Calculated properties

compound; symmetry; functional; remark; energy of mixing from TaIrCu4 and TaIrNi4 in the F-43m structure [meV/atom]
Ni3CuIrTa; R3m; LDA; doubtful: it includes the strain energy of another functional's geometry; 10.48